Computed values

| crystal | system | functional | remark | harmonic wavenumber [cm-1] |
|---|---|---|---|---|
| amorphous SiO2 surface with 4.1 OH groups per nm² | band of the C-H stretch of CH2 bonded to C and N (the 2nd highest in wavenumber of 3 such; one mode per cell) at the reacting site after the step O-H* + SiMe3(NC4H8) → O-SiMe2(NC4H8)* + CH4, in-plane cell area of 1.5 nm² | rev-vdW-DF2 | such values missed their lab check in r2SCAN+rVV10; one small patch, and a learned potential made the glass; the product may have lower forms | 2937 |